Calculated properties

When the (10-10) face of CaGa2 (space group P63/mmc, #194) (11.5 Å film) is calculated with r2SCAN meta-GGA (remark: doubtful: the cells may differ in a second way, such as a distortion that only some of them made, so their differences needn't come from the stated change), the density of states within about 0.2 eV of the Fermi level is 0.599 states/eV per atom. When the (0001) surface of corundum-type Ti2O3 (space group R-3c) (9.3 Å film) is calculated with DFT (PBEsol), the mean distance to the nearest neighbour is 1.930 Å, the distance between the film's outermost nuclei is 7.926 Å and the shortest distance between two atoms is 1.824 Å. When iodine at the selenium position (I_Se) in stannite copper zinc tin selenide (1 in 20) is calculated with DFT (PBE) (remark: doubtful), the substitution energy is 0.52 eV. We ran DFT (PBE) on the (100) face of Ga3PAsSb (space group Imm2, #44) (4.1 Å film) and found that its mean distance to the nearest neighbour is 2.412 Å, its distance between the film's outermost nuclei is 4.249 Å and its shortest distance between two atoms is 2.302 Å.